Simulation summary

Compound, Symmetry, Method, Result
CuErBaS3, Cmcm, DFT-r2SCAN, ⟨V_Bader⟩(Ba) 25.8 Å³; ⟨V_Bader⟩(Er) 14.4 Å³; ⟨V_Bader⟩(Cu) 13.2 Å³; ⟨V_Bader⟩(S) 27.7 Å³
Ga2Mg4Y, Cmmm, DFT-r2SCAN, ⟨V_Bader⟩(Y) 18.7 Å³; ⟨V_Bader⟩(Mg) 12.3 Å³; ⟨V_Bader⟩(Ga) 39.8 Å³
C4H20I8N2O4Sb2, P2_1/c, r²SCAN+rVV10, ⟨V_Bader⟩(N) 10.5 Å³; ⟨V_Bader⟩(H) 4.1 Å³; ⟨V_Bader⟩(Sb) 23.2 Å³; ⟨V_Bader⟩(C) 8.2 Å³; ⟨V_Bader⟩(O) 20.1 Å³; ⟨V_Bader⟩(I) 48.1 Å³
Nb3PuBa4O12, Im-3m, r²SCAN+U, ⟨V_Bader⟩(Ba) 22.6 Å³; ⟨V_Bader⟩(Pu) 16.1 Å³; ⟨V_Bader⟩(Nb) 9.9 Å³; ⟨V_Bader⟩(O) 13.4 Å³
Pd3InAl, P21/m, DFT-r2SCAN, ⟨V_Bader⟩(Pd) 19.6 Å³; ⟨V_Bader⟩(In) 16.2 Å³; ⟨V_Bader⟩(Al) 7.2 Å³
C14H7NaO8, P-1, r²SCAN+rVV10, ⟨V_Bader⟩(Na) 8.8 Å³; ⟨V_Bader⟩(H) 3.8 Å³; ⟨V_Bader⟩(C) 8.5 Å³; ⟨V_Bader⟩(O) 16.3 Å³
NaMn(SCN)3·3H2O, P-3, r²SCAN+rVV10, ⟨V_Bader⟩(Na) 8.2 Å³; ⟨V_Bader⟩(Mn) 10.9 Å³; ⟨V_Bader⟩(C) 11.0 Å³; ⟨V_Bader⟩(O) 19.5 Å³; ⟨V_Bader⟩(N) 19.1 Å³; ⟨V_Bader⟩(H) 2.4 Å³
GaPtTi, Cm, DFT-r2SCAN, ⟨V_Bader⟩(Ti) 10.5 Å³; ⟨V_Bader⟩(Pt) 24.9 Å³; ⟨V_Bader⟩(Ga) 15.7 Å³
Zn5Ca6Ge, Cmmm, DFT-r2SCAN, ⟨V_Bader⟩(Ca) 15.2 Å³; ⟨V_Bader⟩(Zn) 32.1 Å³; ⟨V_Bader⟩(Ge) 38.5 Å³
CrF3, P4/mbm, r²SCAN+U, ⟨V_Bader⟩(Cr) 7.4 Å³; ⟨V_Bader⟩(F) 14.2 Å³
ZnRhZr2, P4/mmm, DFT-r2SCAN, ⟨V_Bader⟩(Zr) 14.9 Å³; ⟨V_Bader⟩(Rh) 23.8 Å³; ⟨V_Bader⟩(Zn) 18.5 Å³
Ga2Ni5Sb, I4/mmm, DFT-r2SCAN, ⟨V_Bader⟩(Ni) 11.6 Å³; ⟨V_Bader⟩(Ga) 11.7 Å³; ⟨V_Bader⟩(Sb) 16.9 Å³
CsAcSe2O8, P-3, DFT-r2SCAN, ⟨V_Bader⟩(Cs) 38.3 Å³; ⟨V_Bader⟩(Ac) 23.5 Å³; ⟨V_Bader⟩(Se) 8.6 Å³; ⟨V_Bader⟩(O) 19.7 Å³
RuKF6, R-3m, DFT-r2SCAN, ⟨V_Bader⟩(K) 19.2 Å³; ⟨V_Bader⟩(Ru) 9.3 Å³; ⟨V_Bader⟩(F) 15.1 Å³
CrCs2Br2Cl2, Cmce, r²SCAN+U+rVV10, ⟨V_Bader⟩(Cs) 37.4 Å³; ⟨V_Bader⟩(Cr) 12.2 Å³; ⟨V_Bader⟩(Br) 41.5 Å³; ⟨V_Bader⟩(Cl) 28.2 Å³
SnIn3O6, R-3, DFT-r2SCAN, ⟨V_Bader⟩(In) 13.7 Å³; ⟨V_Bader⟩(Sn) 10.7 Å³; ⟨V_Bader⟩(O) 13.9 Å³